formula & case & functional & electron work function [eV] \\
\hline
alpha-Bi2Pd(0 0 1) & film thickness 11.2 Å & LDA & 4.42 \\
1T-titanium diselenide & two-dimensional structure, 1 monolayer & r²SCAN+rVV10 & 5.44 \\